ordered Ga₀.₅Al₀.₅Sb in P2/m, monoclinic / PET-OMAD-S (machine-learned potential) / softest optical mode frequency at q = 0 (negative if unstable): 37.68 1/cm / average κ_L at room temperature: 10.77 W m⁻¹ K⁻¹ / average lattice thermal conductivity of the isotopically pure crystal at room temperature: 10.89 W m⁻¹ K⁻¹
MgZnI2 in P63/mmc, on the lattice of MgHgI2 / GGA-PBEsol / orientationally averaged electronic relative permittivity ε_r,∞: 4.095 / direction-averaged n(0): 2.024 / birefringence Δn (n_e − n_o): -0.208
MnCo₂Al in Fm3̄m, cubic / HSE06 hybrid DFT / net spin moment: 1.82 μB per atom [measured: saturation moment per atom 1 μB]
ordered Mg₀.₂₅Zn₀.₇₅Se in Pm, monoclinic / PBEsol+D3(BJ) / incompressibility: 65 GPa